Formula; Space group; Case; Method; Remark; Result
Sc2YN3; I4/mmm; -; DFT-PBE; -; near-Fermi-level density of states (DOS, window half-width ≈ 0.2 eV) 0.022 states/eV per atom
ordered Hf0.5Ti0.5Si2; Amm2; -; WC; -; near-Fermi-level density of states (DOS, window half-width ≈ 0.2 eV) 0.239 states/eV per atom
CdMn3Te4 (10-10); P-3m1; 11.0 Å film; DFT-r2SCAN; not the ground state; "near-Fermi-level density of states (DOS, window half-width ≈ 0.2 eV) 0.436 states/eV per atom; electron spin polarization in an energy window around E_F -10.47 %; largest on-site spin moment 4.405 μB"
CsCl-type MgPd; Pm-3m; (110) surface, 11.3 Å film; WC; -; near-Fermi-level density of states (DOS, window half-width ≈ 0.2 eV) 0.405 states/eV per atom
ordered W0.5Mo0.5Si2; -; (100)-cut slab, about 9 Å thick ({110} on the underlying tetragonal axes), with Ta for the outermost Mo; vdW-DF-cx; -; near-Fermi-level density of states (DOS, window half-width ≈ 0.2 eV) 0.531 states/eV per atom
TiNbB2 (010); Amm2; 8.2 Å film; DFT-PBE; -; near-Fermi-level density of states (DOS, window half-width ≈ 0.2 eV) 0.734 states/eV per atom
CdI2-type platinum(IV) selenide; -; 2D sheet, 3 layers; LDA+SOC; doubtful; near-Fermi-level density of states (DOS, window half-width ≈ 0.2 eV) 0.187 states/eV per atom
CoNiCu; I4mm; -; DFT-PBE; -; "near-Fermi-level density of states (DOS, window half-width ≈ 0.2 eV) 0.930 states/eV per atom; average Fermi velocity 3.082 10⁵ m/s; electron spin polarization in an energy window around E_F -65.22 %; Voigt–Reuss–Hill shear modulus 78.50 GPa; Hill Young's modulus E_H 204.8 GPa; elastic tensor component C11 308.1 GPa"
Y3Au2; -; (100)-cut slab, about 8 Å thick; DFT-PBE; -; near-Fermi-level density of states (DOS, window half-width ≈ 0.2 eV) 1.169 states/eV per atom
Si2CGe; Pmn2_1; -; DFT-r2SCAN; -; near-Fermi-level density of states (DOS, window half-width ≈ 0.2 eV) 0.106 states/eV per atom
Ni; -; (10-10) film, about 9 Å thick; revPBE; -; "near-Fermi-level density of states (DOS, window half-width ≈ 0.2 eV) 1.874 states/eV per atom; electron spin polarization in an energy window around E_F -81.66 %; largest on-site spin moment 0.720 μB"
lautite (CuAsS); -; (001) surface, 5.4 Å film; DFT-PBEsol; -; near-Fermi-level density of states (DOS, window half-width ≈ 0.2 eV) 0.251 states/eV per atom